Calculated properties

[r2SCAN] amorphous InGaZnO4, O atom (bonded to 1 In and 2 Zn; 3.27 Å from the defect) at interstitial H (charge -1; as a hydroxyl; nearest metals Zn at 2.4 Å, Zn at 2.4 Å, Zn at 2.5 Å, In at 2.7 Å and Ga at 2.8 Å) (remark: such values missed their lab check; a learned potential made the glass; metals trap two of the electrons, and in HSE06 such forms are almost never as stable as charge +1; includes a lasting rearrangement of the glass): electric quadrupole coupling constant C_Q of the O-17 nucleus = 5.20 MHz, η (EFG) = 0.56